DFT results

- NiSe2 (P-3m1): HSE06+D3(BJ) D(E) averaged from about 0.2 eV below to about 0.2 eV above EF 0.340 states/eV per atom, mean magnitude of the group velocity on the Fermi surface 5.955 10⁵ m/s
- AgScGa (P63/mmc, #194): DFT (PBEsol) D(E) averaged from about 0.2 eV below to about 0.2 eV above EF 0.642 states/eV per atom
- Lu2ZrIn (P4/mmm): HISS D(E) averaged from about 0.2 eV below to about 0.2 eV above EF 0.716 states/eV per atom, mean magnitude of the group velocity on the Fermi surface 4.562 10⁵ m/s
- V2Ru3Zn (P4/mmm, #123), under uniaxial strain of -0.8% in the [001] direction: DFT (r2SCAN) D(E) averaged from about 0.2 eV below to about 0.2 eV above EF 0.628 states/eV per atom, strain energy 0.728 meV/atom, stress along the uniaxial loading direction (positive for tension) -2.141 GPa
- BaMgGaSn2 (I-4m2, #119): optB88-vdW D(E) averaged from about 0.2 eV below to about 0.2 eV above EF 0.450 states/eV per atom
- Ta2MoN3 (R32, #155), ε = +2% along [0001], all other strain components zero: AM05 D(E) averaged from about 0.2 eV below to about 0.2 eV above EF 0.404 states/eV per atom
- BaLaCuO4 (I4mm, #107), +1% biaxial strain parallel to (001): HLE17 D(E) averaged from about 0.2 eV below to about 0.2 eV above EF 0.286 states/eV per atom
- SrZrPd2 (P4/mmm, #123): rMS-RPBEl D(E) averaged from about 0.2 eV below to about 0.2 eV above EF 0.634 states/eV per atom
- BePb2SnTe4 (P2/m, #10): hybrid DFT (HSE06) D(E) averaged from about 0.2 eV below to about 0.2 eV above EF 0.032 states/eV per atom
- SrNiGe2 (R-3m, #166): r2SCAN+rVV10 D(E) averaged from about 0.2 eV below to about 0.2 eV above EF 0.309 states/eV per atom, mean magnitude of the group velocity on the Fermi surface 6.984 10⁵ m/s
- ScNiSn (F-43m, #216): rev-vdW-DF2 D(E) averaged from about 0.2 eV below to about 0.2 eV above EF 1.085 states/eV per atom, mean magnitude of the group velocity on the Fermi surface 2.785 10⁵ m/s, G_Hill 42.04 GPa, polycrystalline Young's modulus (Hill) 110.6 GPa, second-order elastic constant C11 177.1 GPa, second-order elastic constant C12 61.11 GPa
- IrAu3 (I4/mmm): DFT (LDA) D(E) averaged from about 0.2 eV below to about 0.2 eV above EF 1.110 states/eV per atom, mean magnitude of the group velocity on the Fermi surface 2.565 10⁵ m/s